Formula; Case; Method; Remark; ΔE_seg for the lowest-energy segregation site, bulk Cu interstitial reference (negative = attractive) [eV]
N segregant at the Σ11 (332)[1-10] STGB in fcc Cu; solute coverage of one atom per 1.20 nm²; DFT-PBEsol; the same calculation in r2SCAN missed its lab check; -0.75